When O-deficient site (V_O) with added H close to the a-Hf0.5Zr0.5O2/a-SiO2 interface (0.3 Å from interface 1 on the amorphous Hf0.5Zr0.5O2 side) is calculated with HSE06 (remark: one site in one model; this method missed its lab check), the isotropic Zr-91 hyperfine coupling of the atom with the most spin (charge state 0) is 96.6 MHz.